compound, space group, method, remark, Sr₂SI₂–Ba₂SI₂ mixing energy (R3̄m endmembers as reference) [meV atom⁻¹]
BaI₂SSr, P1, B1WC, doubtful: it includes the strain energy of another functional's geometry, 4.607